RhSi2 [Fm-3m] | DFT (r2SCAN) | D(E) averaged from about 0.2 eV below to about 0.2 eV above EF 0.313 states/eV per atom | average band velocity magnitude at EF 8.989 10⁵ m/s
Sr2CaAg [P4mm] | HISS | D(E) averaged from about 0.2 eV below to about 0.2 eV above EF 0.869 states/eV per atom
monoclinic Co1 Fe2 Mn3 [P2/m] | DFT (LDA) (remark: not the ground state; doubtful) | D(E) averaged from about 0.2 eV below to about 0.2 eV above EF 1.405 states/eV per atom
hexagonal Cd2 Cu1 P2 Pd1 [P-6m2] | PBEsol+SOC | D(E) averaged from about 0.2 eV below to about 0.2 eV above EF 0.401 states/eV per atom